{"formula": "Hf₂O₈TiV", "sg": "No. 25", "case": "uniaxially strained by +0.8% along [010]", "xc": "PBEsol", "volume [Å^3/atom]": 12.4}
{"formula": "BaCuF6", "sg": "R-3m", "xc": "MS-PBEl", "electronic density of states near the Fermi level (within about 0.2 eV) [states/eV per atom]": 0.468, "spin polarization P close to the Fermi level [%]": 99.98, "maximum local spin moment [μ_B]": 0.605}
{"formula": "nitronium nitrate (nitrogen pentoxide)", "case": "P = 2 GPa", "xc": "G0W0+BSE", "remark": "doubtful: the reference from which the result counts may be unsound", "binding energy Eb of the lowest-energy direct exciton [eV]": 1.830}
{"formula": "GeS₇Se₃Sn₄", "sg": "No. 156", "case": "with the lattice vectors of ZrSn₄S₇Se₃", "xc": "GW (G0W0@HSE06)", "calculated energy band gap [eV]": 1.07}